Calculated properties

compound, space group, case, observed, theory, remark, result
Zn3In2Se6, R3, -, -, PET-OMat-S+D3(BJ) (machine-learned potential), -, GH 21.53 GPa; Young's modulus E in the Hill approximation 55.23 GPa; c11 75.87 GPa; c12 33.38 GPa; c13 19.14 GPa; c33 86.19 GPa
PbCdBr2I2, C2/m, -, -, N12, doubtful, "orientationally averaged electronic relative permittivity εr,∞ 4.946; n_avg (long-wavelength limit, mean over directions) 2.224"
Ni4AlGe, Pmc21, "neutral point defect V_Ge, 24-atom supercell, elemental reference states", -, r2SCAN meta-GGA, -, E_form 2.50 eV
ScV4Ru5, P4/mmm, "(101) surface plane, 11.8 Å thin film", -, GAM, -, WF 3.86 eV
Sn2AsTe, R3m, "(11-20) surface plane, 8.2 Å thin film", -, r2SCAN meta-GGA, -, average nearest-neighbor distance ⟨dNN⟩ 2.774 Å; slab thickness between the outermost nuclei 6.838 Å; shortest interatomic distance 2.685 Å
Cr2B, I4/mcm, -, "a = 5.18, c = 4.316 Å (CuAl2 type), density 6.53 g/cm³ (tetragonal)", r2SCAN meta-GGA, -, length of lattice vector a 5.105 Å; lattice parameter c 4.239 Å; calculated density 6.904 g/cc; average nearest-neighbor distance ⟨dNN⟩ 2.160 Å; average distance d_avg from B to the 10 nearest atoms 2.168 Å
AuZn5, P-62m, -, -, HSE06 hybrid DFT, doubtful: it includes the strain energy of another functional's geometry, E_f -0.13 eV atom⁻¹
CuHg2BSe2S2, P1, -, -, r2SCAN meta-GGA, -, mean atomic volume 20.8 Å3/atom
MgZn2S3, I-4m2, "(100) surface plane, 3.8 Å thin film", -, AM05, doubtful: it includes the strain energy of another functional's geometry, specific surface energy 0.44 J/m2
Mg5La6Ag, Cmmm, "(010) surface plane, 16.5 Å thin film", -, DFT (PBEsol), -, specific surface energy 0.92 J/m2
Y2GaSi2, Immm, -, -, r²SCAN+D3(BJ), -, density of states within about 0.2 eV of the Fermi energy 0.441 states/eV per atom
Sc3CoAl3Sn2, P31m, "neutral point defect V_Al, 27-atom supercell, elemental reference states", -, r2SCAN meta-GGA, -, E_form 1.98 eV